DFT results

1. amorphous SiO2 with 4.1 OH per nm², reaction O-[C4H12NSi]* + Hf(OiPr)4 → O-Hf(OiPr)3* + [C4H12NSi]OiPr (Hf(OiPr)4 = tetraisopropoxohafnium) at a full inhibitor layer of bis(dimethylamino)dimethylsilane (bound by SiMe2(NMe2)2 + H* → SiC4H12N* + C2H7N; 2.1 per nm²), 1.45 nm² cell: optB88-vdW//r2SCAN+rVV10 (remark: not checked against measurements; an unconfirmed saddle; one patch of a glass that a learned potential made; the slab has a lower form) ΔE‡ relative to the separated reactants 0.40 eV, energy barrier with respect to the adsorbed state 1.70 eV
2. gas-phase electron-impact dissociative ionization e + SF$_{5}$Br → SF$_{5}$⁺ + Br + 2e: PBE0-D3(BJ)//ωB97X-D3(BJ) (remark: not checked against measurements) 0 K thermochemical threshold energy 11.54 eV